Task: estimate the MACE-MPA-0 (machine-learned potential) result for an intermetallic ScZr8(001) slab (space group I4/mmm, #139) (6.6 Å thick).
Answer: surface formation energy 1.3 J/m²

Task: estimate the r2SCAN result for In4GaPSb4 (space group Cm, #8).
Answer: enthalpy of formation -0.2 eV per atom

Q: What does HSE06 give for a slab cut parallel to the (010) plane of magnesium palladium fluoride MgPdF4 (film thickness ca. 13 Å, Miller indices {110} in the underlying tetragonal lattice, H substitution at the outermost F positions)?
A: The computed band-gap energy is 0.0 eV.

Task: estimate the AM05 result for a neutral Ru-on-Si antisite in scandium ruthenium silicide Sc3Ru4Si (space group P4/mmm, #123) (32 atoms per supercell).
Answer: density of states within about 0.4 eV of the Fermi energy 0.843 states/eV per atom